Computed values

HSE06 gives Ti2IrAl3 (R-3m) a lowest zone-center optical phonon frequency (negative if imaginary) of 94.47 cm⁻¹.

WC predicts that copper tin telluride (CuSnTe$_2$) (#166) has a volume per atom of 25 Å³/atom.